DFT-LDA run on InSn₅ (010) surface (Cmmm, orthorhombic), 21.6 Å thick film finished: vacuum work function = 4.4 eV
DFT (PBEsol) run on TaNi₂Al, (110) thin film, thickness of about 13 Å, with substitution of the outermost Ni by Pt finished: vacuum work function = 4.6 eV
r2SCAN meta-GGA run on Pt₇Ni₂ (112̄0) surface (P3̄1m, trigonal), 4.7 Å thick film finished: vacuum work function = 5.6 eV
HSEsol run on TiNb₇ (100) surface (I4/mmm, tetragonal), 4.6 Å thick film finished: vacuum work function = 4.5 eV